{"formula": "orthorhombic Ca2MgCu3Sn4", "sg": "C222", "case": "Li_Ca, 1 in 6", "xc": "r²SCAN+SOC", "electronic density of states near the Fermi level (within about 0.4 eV) [states/eV per atom]": 0.363}
{"formula": "TiCo2P2", "sg": "P-3m1", "case": "Fe substituting for Co, 16.7% Fe", "xc": "DFT-LDA", "electronic density of states near the Fermi level (within about 0.4 eV) [states/eV per atom]": 0.783}
{"formula": "rhombohedral SrLa3Rh8", "sg": "R3m", "case": "neutral v_La (next to 1 La, 12 Rh and 3 Sr), 36-atom cell", "xc": "optB88-vdW", "electronic density of states near the Fermi level (within about 0.4 eV) [states/eV per atom]": 0.920}
{"formula": "Pb2CdS2Se", "sg": "I4/mmm", "case": "Ga substituting for Pb, 1 in 10", "xc": "HSEsol", "electronic density of states near the Fermi level (within about 0.4 eV) [states/eV per atom]": 0.139}
{"formula": "NaCl-type ScS", "case": "Mn_Sc, 1 in 16", "xc": "optB88-vdW", "electronic density of states near the Fermi level (within about 0.4 eV) [states/eV per atom]": 0.555, "spin polarization P close to the Fermi level [%]": -7.99, "net magnetic moment of the simulation cell (spin only) [μB]": 4.239, "largest local spin magnetic moment μ_spin [μB]": 3.930}
{"formula": "BaMn2Al9", "sg": "P6/mmm", "case": "Sn substituting for Al (2-fold site), 11.1% Sn", "xc": "MS1", "electronic density of states near the Fermi level (within about 0.4 eV) [states/eV per atom]": 0.365, "spin polarization P close to the Fermi level [%]": -39.90, "net magnetic moment of the simulation cell (spin only) [μB]": 2.643, "largest local spin magnetic moment μ_spin [μB]": 1.489}
{"formula": "rhombohedral HfZr3O", "sg": "R-3m", "xc": "DFT (PBEsol)", "electronic density of states near the Fermi level (within about 0.4 eV) [states/eV per atom]": 0.822}
{"formula": "tetragonal TbGa6", "sg": "P4/nbm", "case": "Al_Ga (5-fold site), 1 in 24", "xc": "r2SCAN meta-GGA", "remark": "doubtful: the cells may be in different spin or electronic states, so their differences needn't come from the stated change", "electronic density of states near the Fermi level (within about 0.4 eV) [states/eV per atom]": 0.457, "spin polarization P close to the Fermi level [%]": -62.17, "net magnetic moment of the simulation cell (spin only) [μB]": 23.86, "largest local spin magnetic moment μ_spin [μB]": 5.837}
{"formula": "rhombohedral Ti2CSb", "sg": "R-3m", "xc": "HLE17", "electronic density of states near the Fermi level (within about 0.4 eV) [states/eV per atom]": 0.889}
{"formula": "trigonal Ru2Ni5Ge2Si2", "sg": "P3m1", "case": "neutral v_Ni (next to 3 Ge, 5 Ni, 3 Ru and 3 Si), 33-atom cell", "xc": "TPSS", "electronic density of states near the Fermi level (within about 0.4 eV) [states/eV per atom]": 0.608}
{"formula": "Nb6MoSn", "sg": "Pm-3", "case": "neutral Nb-on-Mo antisite, 32-atom cell", "xc": "HSE06 hybrid DFT", "electronic density of states near the Fermi level (within about 0.4 eV) [states/eV per atom]": 0.574}
{"formula": "WFePd6", "sg": "P4/mmm", "xc": "HSE12s", "electronic density of states near the Fermi level (within about 0.4 eV) [states/eV per atom]": 0.309, "spin polarization P close to the Fermi level [%]": 18.73, "largest local spin magnetic moment μ_spin [μB]": 3.741}
{"formula": "cubic SrAg5", "sg": "F-43m", "case": "Y_Sr, 1 in 4", "xc": "DFT (PBEsol)", "electronic density of states near the Fermi level (within about 0.4 eV) [states/eV per atom]": 0.440}
{"formula": "antiperovskite MgCo3C", "xc": "DFT-LDA", "electronic density of states near the Fermi level (within about 0.4 eV) [states/eV per atom]": 0.967, "spin polarization P close to the Fermi level [%]": -22.62, "largest local spin magnetic moment μ_spin [μB]": 0.298}
{"formula": "orthorhombic YCo2Ge2", "sg": "Cmme", "case": "Zn_Co (5-fold site), 1 in 12", "xc": "r²SCAN+rVV10", "electronic density of states near the Fermi level (within about 0.4 eV) [states/eV per atom]": 0.599}
{"formula": "Ba2Sr3InGa5", "sg": "P-6m2", "case": "Cd substituting for Ga (3-fold site), 1 in 20", "xc": "r2SCAN meta-GGA", "electronic density of states near the Fermi level (within about 0.4 eV) [states/eV per atom]": 0.543}
{"formula": "trigonal ZrNbMoN3", "sg": "P-3m1", "case": "neutral H_i, 48-atom cell", "xc": "r2SCAN meta-GGA", "electronic density of states near the Fermi level (within about 0.4 eV) [states/eV per atom]": 0.368}
{"formula": "monoclinic Sn2Ge7C3", "sg": "Cm", "case": "neutral v_Ge (site 2 of 7), 48-atom cell", "xc": "BEEF-vdW", "electronic density of states near the Fermi level (within about 0.4 eV) [states/eV per atom]": 0.156}
{"formula": "monoclinic Pt2Se3Te", "sg": "Pm", "case": "Sb_Te, 1 in 4", "xc": "r²SCAN+D3(BJ)", "electronic density of states near the Fermi level (within about 0.4 eV) [states/eV per atom]": 0.233}
{"formula": "Zr6MnSn2", "sg": "P-62m", "xc": "DFT-LDA", "electronic density of states near the Fermi level (within about 0.4 eV) [states/eV per atom]": 1.055}
{"formula": "cubic BaCaZnIn", "sg": "F-43m", "case": "neutral Ba_Ca, 32-atom cell", "xc": "r2SCAN meta-GGA", "electronic density of states near the Fermi level (within about 0.4 eV) [states/eV per atom]": 0.694}
{"formula": "tetragonal AgCu2SbSe4", "sg": "I-42m", "case": "Hg_Ag, 1 in 4", "xc": "r²SCAN-L", "electronic density of states near the Fermi level (within about 0.4 eV) [states/eV per atom]": 0.310}
{"formula": "Cr3Si-type Ti3Pt", "case": "Cd_Ti, 4.17% Cd", "xc": "HSE06 hybrid DFT", "electronic density of states near the Fermi level (within about 0.4 eV) [states/eV per atom]": 0.741}
{"formula": "orthorhombic Mo3Ag", "sg": "Cmmm", "xc": "HSE06 hybrid DFT", "electronic density of states near the Fermi level (within about 0.4 eV) [states/eV per atom]": 0.513}